Compound	Case	Method	Remark	W 4f7/2 core-level binding energy (CLBE, Fermi-level reference, aligned to one measured peak) [eV]	W 4f7/2 CLS relative to the substrate component [eV]	W 4f7/2 CLS in the initial-state approximation, relative to the substrate peak [eV]	Final-state relaxation term in BE(W 4f7/2) − BE(substrate W 4f7/2) [eV]
W(110) with one threefold-site O atom per two top-layer W atoms (2×1 periodicity)	surface W atom (bonded to H, O and 10 W, and to S of the adsorbate; 1.1 Å below the adsorbate-free surface's top heavy atom) beside the adsorbed product of the step H2S → SH* + H* (H2S dissociates at a bond to H), adsorption density 0.88 nm⁻²	r2SCAN ΔSCF on r2SCAN+rVV10 geometries	its lab check passed, but had no case like this; the product may have lower forms	31.71	0.32	0.46	-0.14